Calculated properties

Task: estimate the r2SCAN0 result for tetragonal Ta2CaO6 in P4/mmm (in the SrTa2O6 lattice).
Answer: calculated band gap 4.6 eV
As measured, unstrained Ta2CaO6 (phase not stated) has a band gap of 4.0 eV.

Task: estimate the DFT-HSE06 result for Cd3SeTe2 in P-3m1 (on the lattice of Sn3SeTe2).
Answer: calculated band gap 0.0 eV

Q: What does DFT-PBEsol give for tetragonal MoNb2Al in P4/mmm?
A: The calculated band gap is 0.0 eV.

Task: estimate the DFT-HSE06 result for La2Ni4Al3Si in P-4m2 (on the lattice of La2Pd4Al3Si).
Answer: calculated band gap 0.0 eV

Task: estimate the DFT (LDA) result for tetragonal Al5Ir2Nb in I4/mmm (in the NbNi2Al5 lattice).
Answer: calculated band gap 0.0 eV

Q: What does AM05 give for hexagonal InPtNb in P-62m?
A: The calculated band gap is 0.0 eV.

Q: What does DFT-HSE06 give for monoclinic AuAgLa6O12 in C2/m (biaxially strained by -4.5% in the (001) plane)?
A: The calculated band gap is 2.7 eV.

Q: What does TASK give for monoclinic NbBiO4 in C2/c?
A: The calculated band gap is 3.5 eV.
In the lab, NbBiO4 (phase not stated) shows a band gap of 3.5 eV.

Q: What does DD-RSH-CAM give for orthorhombic SbH3 in Ama2?
A: The calculated band gap is 4.3 eV.

Task: estimate the DFT-PBEsol result for tetragonal Ga4Zn2ZrHf in I4/mmm (biaxially strained by -0.5% in the (110) plane).
Answer: calculated band gap 0.0 eV

Q: What does DFT-HSE06 give for RuNi2Ga in P4/mmm?
A: The calculated band gap is 0.0 eV.

Q: What does DFT-r2SCAN give for tetragonal Au8Fe in I4/mmm?
A: The calculated band gap is 0.0 eV.

Task: estimate the DFT (LDA) result for monoclinic La6GeTe3S2 in C2/m (uniaxial ε_[010] = +2.4%, ε_⊥ = 0).
Answer: calculated band gap 0.0 eV

Task: estimate the DFT-HSE06 result for Rb2TeO4 in I4/mmm.
Answer: calculated band gap 2.7 eV

Task: estimate the PBEsol+DMFT result for fct PtCo (under biaxial strain of +4.5% in the (001) plane, other dimensions fixed).
Answer: calculated band gap 0.0 eV
In experiments on unstrained PtCo (phase not stated), the band gap is 0 eV (metallic, no gap).

Task: estimate the GFN1-xTB (tight binding) result for trigonal W2NbS4Se2 in P-3m1.
Answer: calculated band gap 0.0 eV